DFT results

HfSiO4 (I41/amd), (110) surface, 9.3 Å film / r²SCAN / electron affinity χ: 3.18 eV
AlGaPAs(112̄0) surface (P3m1), d_slab = 5.9 Å / GGA-PBEsol / electron affinity χ: 4.57 eV
KBiS2 (R-3m), (11-20) surface, 6.1 Å film / r2SCAN+rVV10 / electron affinity χ: 3.37 eV
As2Se3, sheet / HSE06 / electron affinity χ: 3.45 eV
ordered Ga₀.₂Al₀.₈Sb(100) surface (Imm2), d_slab = 4.4 Å / GGA-PBEsol / electron affinity χ: 3.79 eV
In₃PAs₂(112̄0) surface (P3m1), d_slab = 6.4 Å / GGA-PBE / electron affinity χ: 4.44 eV
BaH2 (Pnma), (100) surface, 6.6 Å film / HSE06@PBE / electron affinity χ: 1.75 eV
2H-GaSb(101̄0) surface, d_slab = 7.5 Å / GGA-PBEsol / electron affinity χ: 4.09 eV; vs lab value: GaSb (zinc blende, F-43m): electron affinity = 4.06 eV
SrLiSb(010) surface (Pnma), d_slab = 7.1 Å / LDA / electron affinity χ: 2.43 eV
ordered RbCl₀.₅I₀.₅(110) surface (P4/mmm), d_slab = 8.8 Å / r²SCAN / electron affinity χ: 1.19 eV
hexagonal ZnTe(112̄0) surface (P6₃mc), d_slab = 8.5 Å / HSE06@PBE / electron affinity χ: 2.85 eV; vs lab value: ZnTe (cubic, F-43m): electron affinity = 3.53 eV (298 K)
CdI2-type HfS₂, two-dimensional crystal, 4L / LDA / electron affinity χ: 5.53 eV
GaAlNP (Cm), (010) surface, 8.7 Å film / GGA-PBEsol / electron affinity χ: 4.02 eV
InAl₃P₂Sb₂(010) surface (Cm), d_slab = 10.6 Å / PBE+D3 / electron affinity χ: 4.29 eV
chalcopyrite InLiTe₂(110) surface, d_slab = 6.9 Å / rev-vdW-DF2 / electron affinity χ: 4.06 eV
MgS₂(112̄0) surface (R3̄m), d_slab = 10.0 Å / r²SCAN / electron affinity χ: 3.78 eV